Simulation summary

r²SCAN+U predicts that RaSrMnAmO6 [F-43m] has an average Bader charge of Ra of 1.60 e, an average Bader charge of Sr of 1.64 e, an average Bader charge of Mn of 2.00 e, an average Bader charge of Am of 2.28 e and an average Bader charge of O of -1.25 e.
r²SCAN+U predicts that TlCr3O8 [C2/m] has an average Bader charge of Tl of 0.92 e, an average Bader charge of Cr of 2.14 e and an average Bader charge of O of -0.92 e.
r²SCAN+rVV10 predicts that C12H14Cl2O5S [P-1] has an average Bader charge of C of 0.20 e, an average Bader charge of H of 0.21 e, an average Bader charge of O of -1.24 e, an average Bader charge of S of 1.25 e and an average Bader charge of Cl of -0.25 e.
DFT-r2SCAN predicts that Sr2PtCu3Sb4 [P-4m2] has an average Bader charge of Sr of 1.43 e, an average Bader charge of Pt of -1.04 e, an average Bader charge of Cu of -0.14 e and an average Bader charge of Sb of -0.35 e.
r²SCAN+rVV10 gives Ca6SbAs2I3 [C2/m] an average Bader charge of Ca of 1.45 e, an average Bader charge of Sb of -1.98 e, an average Bader charge of As of -2.04 e and an average Bader charge of I of -0.87 e.
DFT-r2SCAN predicts that Au5Zn4Ga [P4/mmm] has an average Bader charge of Au of -0.62 e, an average Bader charge of Zn of 0.63 e and an average Bader charge of Ga of 0.55 e.
r²SCAN+rVV10 gives Rb2Pu2TiS6 [C2/m] an average Bader charge of Rb of 0.82 e, an average Bader charge of Pu of 1.81 e, an average Bader charge of Ti of 1.89 e and an average Bader charge of S of -1.19 e.
DFT-r2SCAN gives Ag2Au2Ga [Cmcm] an average Bader charge of Ag of 0.16 e, an average Bader charge of Au of -0.48 e and an average Bader charge of Ga of 0.63 e.
r²SCAN+rVV10 gives La3MgN [Pm-3m] an average Bader charge of La of 0.93 e, an average Bader charge of Mg of -0.93 e and an average Bader charge of N of -1.87 e.
DFT-r2SCAN gives Y4MgAuZn2 [R-3m] an average Bader charge of Y of 1.46 e, an average Bader charge of Mg of 0.49 e, an average Bader charge of Au of -2.28 e and an average Bader charge of Zn of -2.02 e.
DFT-r2SCAN predicts that TlInHfF6 [P4_2nm] has an average Bader charge of Tl of 0.90 e, an average Bader charge of In of 0.95 e, an average Bader charge of Hf of 2.91 e and an average Bader charge of F of -0.79 e.
r²SCAN+rVV10 gives C10H10N2O [P-1] an average Bader charge of C of 0.19 e, an average Bader charge of H of 0.10 e, an average Bader charge of O of -1.24 e and an average Bader charge of N of -0.86 e.
r²SCAN+rVV10 gives C17H15NO4 [P-1] an average Bader charge of C of 0.28 e, an average Bader charge of H of 0.09 e, an average Bader charge of O of -1.19 e and an average Bader charge of N of -1.36 e.
DFT-r2SCAN predicts that LaPt3Ge2 [P6_3/mmc] has an average Bader charge of La of 1.66 e, an average Bader charge of Pt of -0.71 e and an average Bader charge of Ge of 0.24 e.
DFT-r2SCAN gives Ta2V4In3C3 [C2/c] an average Bader charge of Ta of 1.36 e, an average Bader charge of V of 1.17 e, an average Bader charge of In of -0.54 e and an average Bader charge of C of -1.93 e.
DFT-r2SCAN gives TaNiPd6 [I4/mmm] an average Bader charge of Ta of 1.64 e, an average Bader charge of Ni of -0.09 e and an average Bader charge of Pd of -0.26 e.
DFT-r2SCAN gives Ba2Mg12Si7 [P-6] an average Bader charge of Ba of 1.20 e, an average Bader charge of Mg of 1.53 e and an average Bader charge of Si of -2.97 e.
DFT-r2SCAN gives Cu2ZnAlS4 [I-42m] an average Bader charge of Cu of 0.62 e, an average Bader charge of Zn of 0.95 e, an average Bader charge of Al of 2.33 e and an average Bader charge of S of -1.13 e.
r²SCAN+rVV10 gives RbLiAgBr3 [P2_1/m] an average Bader charge of Rb of 0.84 e, an average Bader charge of Li of 0.90 e, an average Bader charge of Ag of 0.49 e and an average Bader charge of Br of -0.75 e.
r²SCAN+rVV10 gives TlSnAsSe3 [P2_1/m] an average Bader charge of Tl of 0.54 e, an average Bader charge of Sn of 0.88 e, an average Bader charge of As of 0.64 e and an average Bader charge of Se of -0.69 e.
r²SCAN+rVV10 predicts that LiAgCaI4 [Imma] has an average Bader charge of Li of 0.91 e, an average Bader charge of Ag of 0.37 e, an average Bader charge of Ca of 1.52 e and an average Bader charge of I of -0.70 e.
DFT-r2SCAN predicts that La5Pd2Pt5 [C2/m] has an average Bader charge of La of 1.57 e, an average Bader charge of Pd of -0.74 e and an average Bader charge of Pt of -1.27 e.
DFT-r2SCAN gives TaRh2Ir8 [C2/m] an average Bader charge of Ta of 1.77 e, an average Bader charge of Rh of 0.10 e and an average Bader charge of Ir of -0.24 e.
r²SCAN+rVV10 gives Fr5AgO2Te [P4/mmm] an average Bader charge of Fr of 0.76 e, an average Bader charge of Ag of 0.20 e, an average Bader charge of O of -1.29 e and an average Bader charge of Te of -1.41 e.
DFT-r2SCAN gives SrRuPF [P4/nmm] an average Bader charge of Sr of 1.60 e, an average Bader charge of Ru of -0.14 e, an average Bader charge of P of -0.60 e and an average Bader charge of F of -0.87 e.
r²SCAN+rVV10 predicts that KI2 [C2/m] has an average Bader charge of K of 0.83 e and an average Bader charge of I of -0.42 e.
DFT-r2SCAN predicts that Sc2HfZn3 [P-3m1] has an average Bader charge of Sc of 1.44 e, an average Bader charge of Hf of 1.03 e and an average Bader charge of Zn of -1.31 e.
r²SCAN+rVV10 predicts that AgUBr6 [P-31m] has an average Bader charge of Ag of 0.51 e, an average Bader charge of U of 2.24 e and an average Bader charge of Br of -0.46 e.
DFT-r2SCAN predicts that LaScZnAl [F-43m] has an average Bader charge of La of 1.04 e, an average Bader charge of Sc of 1.38 e, an average Bader charge of Zn of -0.99 e and an average Bader charge of Al of -1.43 e.
r²SCAN+rVV10 gives BaAg2Sb2 [P4/nmm] an average Bader charge of Ba of 1.32 e, an average Bader charge of Ag of -0.23 e and an average Bader charge of Sb of -0.43 e.
DFT-r2SCAN predicts that ScRuRhIn [F-43m] has an average Bader charge of Sc of 1.58 e, an average Bader charge of Ru of -0.93 e, an average Bader charge of Rh of -1.04 e and an average Bader charge of In of 0.40 e.
r²SCAN+rVV10 predicts that C11H14N2O5 [P-1] has an average Bader charge of C of 0.32 e, an average Bader charge of H of 0.11 e, an average Bader charge of O of -0.89 e and an average Bader charge of N of -0.34 e.